Computed values

NbAl8 (No. 139) was studied in optPBE-vdW, where its mean density of states in a window of roughly ±0.2 eV centred on EF equals 0.608 states/eV per atom. Within SCAN, C40 VSi2 ((11-20) in-plane biaxial strain of -0.5%) is found to have a mean density of states in a window of roughly ±0.2 eV centred on EF of 0.539 states/eV per atom. white tin (Sn) (-1.2% axial strain in the [001] direction) was studied in PBEsol+D3, where its mean density of states in a window of roughly ±0.2 eV centred on EF equals 0.481 states/eV per atom and its ⟨vF⟩ equals 12.74 10⁵ m/s. Within HSE06 hybrid DFT, PdSi (No. 216) is found to have a mean density of states in a window of roughly ±0.2 eV centred on EF of 0.369 states/eV per atom, a ⟨vF⟩ of 11.71 10⁵ m/s and a ΔE (vs. Pnma phase) of 617.9 meV/atom. TiIrRhGa (No. 119) was studied in OFR2, where its mean density of states in a window of roughly ±0.2 eV centred on EF equals 0.266 states/eV per atom and its ⟨vF⟩ equals 6.658 10⁵ m/s. Within r2SCAN meta-GGA, Ta2Au2C (R-3m) is found to have a mean density of states in a window of roughly ±0.2 eV centred on EF of 0.413 states/eV per atom, an arithmetic mean of the Voigt and Reuss shear moduli of 64.81 GPa, a Young's modulus (Voigt–Reuss–Hill average) of 175.7 GPa, a second-order elastic constant C11 of 270.6 GPa, a second-order elastic constant C12 of 152.5 GPa and a second-order elastic constant C13 of 167.7 GPa. Within PBEsol+SOC, Si2CGe (Pmc21) (-0.5% biaxial strain in the (100) plane) is found to have a mean density of states in a window of roughly ±0.2 eV centred on EF of 0.076 states/eV per atom. Ru4NiAl5 (C2/m) (+3% uniaxial strain along [010]) was studied in r2SCAN meta-GGA, where its mean density of states in a window of roughly ±0.2 eV centred on EF equals 0.440 states/eV per atom, its energy relative to the unstrained structure equals 11.07 meV/atom and its σ (uniaxial, tension positive) equals 9.029 GPa. Pd2MnGa (Fm-3m) (at 20 GPa) was studied in GGA-PBEsol (remark: doubtful: the average over energy may be far from the value at the Fermi level itself, and can even change the other way), where its mean density of states in a window of roughly ±0.2 eV centred on EF equals 0.466 states/eV per atom and its spin polarization near the Fermi level equals -22.40 %. L12 PtNi3 (under +2.4% shear between [110] and [001]) was studied in DFT-LDA, where its mean density of states in a window of roughly ±0.2 eV centred on EF equals 1.661 states/eV per atom, its ⟨vF⟩ equals 2.511 10⁵ m/s, its spin polarization near the Fermi level equals -55.36 %, its maximum spin magnetic moment on a single atom equals 0.624 μB, its energy relative to the unstrained structure equals 3.309 meV/atom and its shear stress τ equals 3.683 GPa. VReFe4 (No. 216) ((001) in-plane biaxial strain of -2%) was studied in GGA-PBEsol, where its mean density of states in a window of roughly ±0.2 eV centred on EF equals 1.310 states/eV per atom, its spin polarization near the Fermi level equals 23.39 %, its maximum spin magnetic moment on a single atom equals 0.948 μB, its magnetocrystalline anisotropy per atom (positive favours an easy axis over an easy plane) equals 0.016 meV/atom, its MAE density (easy axis if positive) equals 0.238 MJ/m³ and its mL (most magnetic element) equals 0.029 μB. InGeTe2 (P4/mmm) was studied in mBEEF, where its mean density of states in a window of roughly ±0.2 eV centred on EF equals 0.481 states/eV per atom and its ⟨vF⟩ equals 5.700 10⁵ m/s. Within HSE06 hybrid DFT, Mn3Al2Si (No. 65) (same cell size and shape as Mn3Al2Ge) is found to have a mean density of states in a window of roughly ±0.2 eV centred on EF of 0.425 states/eV per atom, a spin polarization near the Fermi level of -46.15 % and a maximum spin magnetic moment on a single atom of 3.413 μB. Within r2SCAN meta-GGA, Fe3Ir (Immm) is found to have a mean density of states in a window of roughly ±0.2 eV centred on EF of 0.405 states/eV per atom, a ⟨vF⟩ of 4.962 10⁵ m/s, a spin polarization near the Fermi level of -14.29 % and a maximum spin magnetic moment on a single atom of 2.954 μB. Within DFT-LDA, VCo (P4/nmm) is found to have a mean density of states in a window of roughly ±0.2 eV centred on EF of 1.263 states/eV per atom, a ⟨vF⟩ of 1.655 10⁵ m/s, a spin polarization near the Fermi level of -49.99 % and a maximum spin magnetic moment on a single atom of 0.840 μB. Cr3Si-type Nb3Pt ((110)-plane biaxial strain: -3%, cell clamped out of plane) was studied in r2SCAN+SOC, where its mean density of states in a window of roughly ±0.2 eV centred on EF equals 1.117 states/eV per atom, its energy relative to the unstrained structure equals 50.87 meV/atom and its half-trace of the in-plane stress tensor (compression negative) equals -17.06 GPa.